DFT results

- alpha-quartz SiO2 (space group P3221, no. 154), Cu_i-Zr_Si pair, charge +2, spin 1/2, about C1 symmetry, nucleus: Si with 4 O at 1.59 to 1.66 Å, 2.82 Å from the atom with the most spin: HSE06 hybrid DFT (remark: the isotropic part lacks core polarization) ²⁹Si principal hyperfine coupling constant (smallest in magnitude) 1.69 MHz, median-magnitude eigenvalue of A(²⁹Si) 2.67 MHz, ²⁹Si principal hyperfine coupling constant of largest magnitude 3.63 MHz
- Si, Na_i-Au_Si pair, charge +1, spin 1/2, about Cs symmetry, nucleus: Si with 4 Si at 2.35 to 2.36 Å, 3.77 Å from the atom with the most spin, mean of 2 alike: HSE06 hybrid DFT (remark: the ground state is unsure; the isotropic part lacks core polarization) ²⁹Si principal hyperfine coupling constant (smallest in magnitude) -10.7 MHz, median-magnitude eigenvalue of A(²⁹Si) -11.3 MHz, ²⁹Si principal hyperfine coupling constant of largest magnitude -24.9 MHz
- 4H-SiC, vanadium incorporated on the Si sublattice adjacent to Be incorporated on the Si sublattice, 4H polytype, charge -2, spin 1/2, on the hexagonal site of Si and the quasi-cubic site of Si, about Cs symmetry, nucleus: Si with 4 C at 1.87 to 1.91 Å, 3.21 Å from the atom with the most spin, mean of 2 alike: HSE06 hybrid DFT (remark: the isotropic part lacks core polarization) ²⁹Si principal hyperfine coupling constant (smallest in magnitude) -23.4 MHz, median-magnitude eigenvalue of A(²⁹Si) -23.6 MHz, ²⁹Si principal hyperfine coupling constant of largest magnitude -27.8 MHz
- β-Si3N4, Ti_Si-P_Si pair, charge 0, spin 1/2, about C1 symmetry, nucleus: Si with 4 N at 1.68 to 1.76 Å, 2.99 Å from the atom with the most spin: HSE06 hybrid DFT (remark: the isotropic part lacks core polarization) ²⁹Si principal hyperfine coupling constant (smallest in magnitude) -11.2 MHz, median-magnitude eigenvalue of A(²⁹Si) -12.3 MHz, ²⁹Si principal hyperfine coupling constant of largest magnitude -13.0 MHz